Computed values

optB88-vdW//rev-vdW-DF2 predicts that CO dissociation (CO* → C* + O*) on Mo(110) with atomic bromine preadsorbed at 6.2 nm⁻² (in-plane cell area 1.12 nm²) (remark: the same calculation in rev-vdW-DF2 missed its lab check on clean surfaces' barriers; the barrier may be too high, as the path starts above the reactants' lowest state) has an activation barrier relative to the adsorbed reactant of 1.15 eV, an activation barrier for the back reaction starting from separately adsorbed products of 2.55 eV and a ΔE_a,app (covered − clean), with gas-phase reference states of 0.38 eV.
rev-vdW-DF2 predicts that the reaction Ir(EtCp)(chd)* → Ir(chd)* + (EtCp)* on Ir(211) precovered with 7.7 NH per nm² (1.82 nm² cell, chd: 1,3-cyclohexadiene) (remark: this method missed its lab check on clean surfaces' barriers; an adsorbate's ring lies on the surface, and has nearly left its metal) has an activation barrier relative to the adsorbed reactant of 0.41 eV.
RPBE//rev-vdW-DF2 gives CH3OH(a) → CH3O(a) + H(a) on the Rh(100) facet an activation barrier relative to the adsorbed reactant of 0.68 eV and an apparent activation energy relative to the gas-phase reactant of 0.60 eV.
r2SCAN+rVV10//rev-vdW-DF2 gives the surface reaction HfI4(a) → HfI3(a) + I(a) on the Si termination of HfSi(210) (unit cell axes b < c < a) (remark: the same calculation in rev-vdW-DF2 missed its lab check) an activation barrier relative to the adsorbed reactant of 0.18 eV and an apparent activation energy relative to the gas-phase reactant of -3.38 eV.